DFT results

| compound | system | theory | remark | result |
|---|---|---|---|---|
| elementary step MoF₆(ads) + H(ads) → MoF₅(ads) + HF(ads) on the Si-terminated (110) surface of Mo₃Si | - | harmonic transition-state theory on optB88-vdW//rev-vdW-DF2 | the same calculation in rev-vdW-DF2 missed its lab check on barriers | log10 of the forward rate constant in s⁻¹ at 200 °C, per site at unit coverages -3.0; log10 of the forward rate constant in s⁻¹ at 300 °C, per site at unit coverages -0.2; log10 of the forward rate constant in s⁻¹ at 400 °C, per site at unit coverages 1.8; log10 of the reverse rate constant in s⁻¹ at 300 °C, per site at unit coverages -0.4 |
| hfac ligand loss from Ru(hfac)(CO)* to give Ru(CO)* and hfac* on Ru(0001) | hfac: hexafluoroacetylacetonate | harmonic transition-state theory on optB88-vdW//rev-vdW-DF2 | the same calculation in rev-vdW-DF2 missed its lab check on barriers; the saddle has no imaginary mode on a rigid slab | log₁₀ of the forward rate constant kf (s⁻¹) at 200 °C 5.8; log₁₀ of the forward rate constant kf (s⁻¹) at 300 °C 7.1; log₁₀ of the forward rate constant kf (s⁻¹) at 400 °C 7.9; log10 of the reverse rate constant in s⁻¹ at 300 °C, per site at unit coverages 8.7 |
| Al(CH₃CH(CH₂)CH₃)3Cl* → Al(CH₃CH(CH₂)CH₃)3* + Cl* on the Al-terminated RuAl(100) surface | - | harmonic transition-state theory on optB88-vdW//rev-vdW-DF2 | the same calculation in rev-vdW-DF2 missed its lab check on barriers | log₁₀ of the forward rate constant kf (s⁻¹) at 200 °C 4.2; log₁₀ of the forward rate constant kf (s⁻¹) at 300 °C 5.8; log₁₀ of the forward rate constant kf (s⁻¹) at 400 °C 6.9; log10 of the reverse rate constant in s⁻¹ at 300 °C, per site at unit coverages 7.0 |
| the reaction CH3N(CH2)CH2CH2N(CH3)CH3* → CH3N(CH)CH2CH2N(CH3)CH3* + H* on Al/Co-terminated CoAl(110) | - | harmonic transition-state theory on r2SCAN+rVV10//rev-vdW-DF2 | the same calculation in rev-vdW-DF2 missed its lab check on barriers; the slab's lower magnetic state isn't used | log₁₀ of the forward rate constant kf (s⁻¹) at 200 °C 11.3; log₁₀ of the forward rate constant kf (s⁻¹) at 300 °C 11.6; log₁₀ of the forward rate constant kf (s⁻¹) at 400 °C 11.9; log10 of the reverse rate constant in s⁻¹ at 300 °C, per site at unit coverages 5.6 |